Simulation summary

Q: What does HSE give for the point defect In_Sn in cassiterite (SnO₂) (charge +1, spin 1, about C2v symmetry, nucleus: Sn with 6 O at 2.05 to 2.08 Å, 3.64 Å from the atom with the most spin, mean of 4 alike) (remark: the isotropic part lacks core polarization)?
A: The isotropic ¹¹⁹Sn hyperfine coupling a is 8.57 MHz and the axial ¹¹⁹Sn hyperfine coupling b (A∥ = a + 2b) is -0.52 MHz.